Simulation summary

* [Ti(C2H4NO2)(OH)3(H2O)] (solvent: water), distorted octahedral, singlet, ligand bound by 1 O on N and 1 carbonyl O, protonated at amide N; ligand, in any protonation state: acetohydroxamate: ωB97M-V/SMD//B3LYP-D4 with no outer waters intrinsic atomic orbital (IAO) charge of the Ti atom 1.46 e, intrinsic atomic orbital charge on the acetohydroxamate ligand -0.37 e, IAO charge per coordinated OH group (avg.) -0.41 e, net IAO charge on the coordinated water molecule 0.12 e, IAO partial charge of the most positively charged hydrogen atom 0.427 e
* gaseous XeF4⁺, doublet, cation of: xenon tetrafluoride: ωB97X-D3(BJ) Xe partial atomic charge (Hirshfeld) 1.26 e, Hirshfeld partial charge on each fluorine atom -0.07 e, Hirshfeld atomic spin population of xenon 0.34, Hirshfeld ρs per F atom 0.17
* Ce-doped o-ZrO2 (Pca2₁) at 12.5% of the cation sites, with the dopants layered in successive adjacent cation planes perpendicular to b, stress-free, Zr28Ce4O64 cell, uniform polarization reversal through the tetragonal structure: DFT (LDA) (remark: not checked against measurements) polarization switching barrier 14.8 meV per formula unit, energy offset of the reversed-polarization state from the starting state, without dopant migration -0.2 meV per formula unit, ferroelectric polarization Ps along c, half of the total reversal 2P_s 47.1 μC/cm²
* Si(111), with one H on each top Si atom, band of the symmetric Mo-O stretch of O bonded to Mo (one mode per cell) at the reacting site after the step Si-H* + MoO2Cl2 → Si-MoO2Cl* + HCl, 1.2 nm² cell: rev-vdW-DF2 (remark: the product may have lower forms) harmonic frequency 975 cm⁻¹
* additional O atom in a-MoN, in one cell, at the most stable site, with nearby atoms Mo 1.96, Mo 2.01, Mo 2.31 Å away, without zero-point energy: PBEsol on rescaled r²SCAN geometries (remark: not checked against measurements; a most stable site has a host atom moved to another place, and a lower one may have been missed; a learned potential made the glass) dissolution energy per atom from gaseous triplet O2 at the most stable site -3.45 eV
* amorphous SiO2 with 4.1 OH per nm², etch step (*O)3Si(OH) + HF(g) + HF(g) → (*O)2SiF(OH) + *OH + HF(g) (HF breaking the Si-O back bond, with a second HF as the proton's relay), at a site where one Si atom starts bonded to O at 1.60, O at 1.63, O at 1.64, O at 1.64 Å, 1.45 nm² cell: transition-state theory on ωB97M-V//r²SCAN+rVV10 with a CCSD(T) cluster correction (remark: r2SCAN+rVV10 missed its lab check on barriers; one patch of a glass that a learned potential made; one site of one small amorphous model; the surface is metastable, as it has a lower form) log10 k (k in s⁻¹) at 25 °C, starting from the adsorbed state -7.5, log10 k (k in s⁻¹) at 250 °C, starting from the adsorbed state 0.8, log10 k (k in s⁻¹) at 600 °C, starting from the adsorbed state 5.2
* CCC(CH2)CO(ads) on Ru(10-15): rev-vdW-DF2 (remark: this method missed its lab check) ΔE_form with CH4, H2O and H2 gases as the energy reference 4.89 eV
* bare Rh(111) surface, C atom (in C8H24N4Ta; bonded to 3 H and N; one of 8 alike) of reacted Ta(NMe2)5 (split into C8H24N4Ta (on Rh) and C2H6N (on Rh)), coverage 1.01 per nm²: PBEsol ΔSCF on r²SCAN+rVV10 geometries (remark: not checked against measurements; other products may be lower; the hole is probably overscreened in this small cell; a charge-transfer final state, so the main line may lie higher) C 1s binding energy shift relative to C bonded to 3 H and N in gas-phase Ta(NMe2)5, with the work function of the adsorbate-free surface added 0.42 eV
* polar o-phase (Pca21) HfO2 (001) film with 3 layers of metal ions and vacuum on both sides, polar axis c, 1×2 cell, with 1 × (O²⁻ added on the positive face and O²⁻ taken off on the negative face) per 52 Å² cell: one-shot HSE06 on r²SCAN+rVV10 orbitals and geometries (remark: not checked against measurements) parent-crystal ΔE vs. bulk monoclinic (P21/c) 71.9 meV per cation
* Ruddlesden-Popper phase Ca2TiO4, (001) film at 0% biaxial strain, space group Pbca: DFT (LDA) (remark: not checked against measurements) strain energy referenced to the fully relaxed, stress-free cell 0.1 meV per formula unit, average in-plane normal stress (positive in tension) 0.0 GPa
* InGaZnO4 quenched into the amorphous state at 270 K ps⁻¹, Zn atom (with a share of the trapped electrons; neighbours O at 1.93, 1.95 and 2.01 Å; nearest metal Zn at 2.62 Å; 4.1 Å from the defect) at interstitial H (charge -1; as a hydroxyl; nearest metals Zn at 2.5 Å, Ga at 2.6 Å, Zn at 2.6 Å, Ga at 2.8 Å and In at 2.8 Å): DFT (r2SCAN) (remark: a learned potential made the glass; it may ionize in a larger cell; metals trap two of the electrons, and in HSE06 such forms are almost never as stable as charge +1) increase in s-electron count within the atomic sphere relative to the same atom without the defect 0.05
* interstitial Ru in amorphous Ga2O3, mean over cells' lowest sites: HSE06 on r²SCAN geometries (remark: not checked against measurements; a learned potential made the glass) (4+/3+) level relative to the valence band maximum 1.20 eV
* gaseous FeOBr⁻, quintet, anion of: bromooxoiron: ωB97X-D3(BJ) distance between Fe and O 1.660 Å, distance between Fe and Br 2.420 Å, angle subtended at Fe by Br and O 180 degrees
* bare Mo(110) surface, O atom (bonded to C, and to Mo of the surface; accepting an H bond from O) of intact adsorbed acetylacetone (enol), coverage 0.89 per nm²: r²SCAN ΔSCF on r²SCAN+rVV10 geometries (remark: its lab check passed, but had no case like this) O 1s binding energy (referenced to the Fermi level, calibrated to one measured line) 531.17 eV
* amorphous In-Ga-O with In:Ga = 1:2, In atom (bonded to 6 O at 2.11 to 2.38 Å), defect-free, quenched sample 2: DFT (r2SCAN) (remark: such values missed their lab check, which had only other elements; a learned potential made the glass; the sign means little, as η is near 1) ¹¹⁵In nuclear quadrupole coupling constant (C_Q) 166 MHz, electric field gradient asymmetry parameter 0.99
* Si3N4 on polar GaN surfaces, N atom (bonded to 1 H at 1.04 Å, 2 Si at 1.78 to 1.89 Å and 1 Ga at 2.20 Å; 1.5 Å into the amorphous Si3N4 from the interface at the Ga face (0001) of GaN) in a stack: r²SCAN ΔSCF on HSE06 geometries (remark: atoms' shifts narrowly missed their lab check; one small model of the interface; includes this model's interface dipole) ΔEB(N 1s) referenced to the average line position inside the GaN 1.39 eV